First-principles data

With r²SCAN-D4//ωB97X-D3(BJ), we obtain for the gas-phase dissociative electron attachment e⁻ + CoCp → Co + Cp⁻ (remark: not checked against measurements) a thermochemical threshold energy at 0 K of 1.18 eV.
Calculations on the gas-phase reaction Lu(NEtMe)3 → LuH(NEtMe)2 + MeN=CHMe with PBE0-D3(BJ) (remark: not checked against measurements; the saddle lies below the separated products) yield an activation enthalpy at 298 K (one step) of 85.4 kJ/mol and an activation entropy at 298 K and 1 bar (one step) of 2 J/(mol K).
With RPBE//rev-vdW-DF2, we obtain for the reaction Ru(cymene)(chd)* → Ru(chd)* + cymene* on Ru(0001) precovered with 0.6 cymene per nm² (1.59 nm² cell, chd: 1,3-cyclohexadiene, cymene: p-cymene) (remark: the barrier may be too high, as the path starts above the reactants' lowest state; the reactant is unbound in this method, so this means little) an activation barrier from the adsorbed reactant of 0.84 eV.
With r²SCAN on HSE06 geometries, we obtain for Ge on N's site in beta-Si3N4 [P63/m] (charge +2, spin 1/2, on the N site with 3 Si at a mean 1.73 Å, about C1 symmetry, nucleus: Si with 3 N at 1.70 to 1.71 Å and 1 Ge at 2.23 Å, 2.23 Å from the atom with the most spin) (remark: this charge is never the stable one) a net spin on the atom (in its Voronoi cell) of 0.026 electrons.
With scalar-relativistic ωB97M-V, we obtain for an isolated pair of neutral Na and W atoms (lowest electronic state found, spin-unrestricted) (remark: unlike r2SCAN's) a net number of unpaired spins (0.6 Å apart) of 1 and a net number of unpaired spins (1.1 Å apart) of 1.
Calculations on the (010) 180° DW in polar Pca21-phase ZrO2 (with the tetragonal pattern reversed and the polar layers shifted by half a cell, at +1% biaxial strain across the polar axis) with r²SCAN+rVV10 (remark: not checked against measurements) yield a calculated band gap (of a single domain, on the supercell's k-mesh) of 4.39 eV, a calculated band gap (with the walls, on the supercell's k-mesh) of 4.21 eV, a valence band edge relative to a single domain's of 0.07 eV and a conduction band edge relative to a single domain's of -0.12 eV.
Calculations on the band of the Si-H stretch of SiH3 bonded to Si (one mode per cell) at the reacting site after the step SiH3Cl(g) → SiH3* + Cl* (at two bonded surface atoms (bare Si and bare Si)) on Si(110) with adsorbed H covering the rest of the surface (simulation cell of 1.3 nm²) with r²SCAN+rVV10 (remark: not checked against measurements; this method's intensities are noisy on Si and Ge, and weak ones by twofold or more; the product may have lower forms) yield an infrared intensity (per cell, field normal to the surface) of 0.0 km/mol.
With HISS, we obtain for Hf on Si's site next to a vacancy of O in α-quartz SiO2 [P3221] (net spin 1 μB at charge +1 and 0 μB at charge 0) (remark: one charge is never the lowest (negative U); this method missed its lab check) a transition level above valence band (+1/0) of 3.23 eV and a transition level below conduction band (+1/0) of 5.75 eV.
With dielectric-dependent range-separated hybrid r²SCAN, we obtain for Se vacancy in freestanding monolayer 1T-PtSe2 (remark: such values missed their lab check) a transition level above valence band (+1/0) of 0.58 eV, a transition level below conduction band (+1/0) of 1.89 eV, a transition level relative to the vacuum level (+1/0) of -5.86 eV, a transition level above valence band (0/-1) of 1.86 eV, a transition level below conduction band (0/-1) of 0.61 eV and a transition level relative to the vacuum level (0/-1) of -4.58 eV.
With r²SCAN-D4//ωB97X-D3(BJ), we obtain for the gas-phase dissociative ionization e⁻ + SnMe3(O2CH) → SnMe3 + O2CH⁺ (rearranged) + 2 e⁻ (remark: not checked against measurements) a thermochemical threshold energy at 0 K of 11.74 eV.
Calculations on an H atom (neighbours Zn at 1.73 Å (which has 3 O), In at 2.06 Å (5 O), In at 2.29 Å (5 O); nearest O at 2.72 and 2.76 Å) at an O vacancy holding one H (charge -1; as H on metal; the missing O was bonded to 2 In and 2 Zn; nearest metals Zn at 1.8 Å, In at 2.1 Å, Zn at 2.1 Å, In at 2.4 Å and Ga at 3.3 Å) in a-InGaZnO4 cooled at a rate of 270 × 10¹² K/s with r2SCAN (remark: such values missed their lab check, which had only other elements; a learned potential made the glass; it may ionize in a larger cell; metals trap two of the electrons, and in HSE06 such forms are almost never as stable as charge +1) yield a quadrupole coupling C_Q of ²H of 0.038 MHz and a field-gradient asymmetry η of 0.71.
Calculations on a Zn atom (neighbours O at 1.86, 1.90, 1.92 and 2.28 Å; nearest metal Zn at 2.89 Å; 2.9 Å from the defect) at interstitial H (charge 0; as H on metal; nearest metals Zn at 1.8 Å, Ga at 2.8 Å, Zn at 2.9 Å, Zn at 3.0 Å and Zn at 3.2 Å) in amorphous In-Ga-Zn oxide (In:Ga:Zn = 1:3:6) with LAK on r²SCAN geometries (remark: a learned potential made the glass; the structure isn't a minimum in HSE06; this form is never the stable one in HSE06) yield a net s spin on the atom (in its PAW sphere) of -0.001 electrons, a net p spin on the atom (in its PAW sphere) of -0.002 electrons and a net d spin on the atom (in its PAW sphere) of 0.000 electrons.